Calculated properties

## C4H8Li2N8O10 in P-1
r2SCAN+rVV10 results
mh* (5° from b): 3.9 m_e
mh at 4° to [100]: 10 m_e
hole mass 2° off the ab-plane normal: 22 m_e

## Mg2(PO4)Cl in Pna21
DFT (r2SCAN) results
hole effective mass along [010]: 20 m_e
mh* along a: 25 m_e
mh* (∥ c): 25 m_e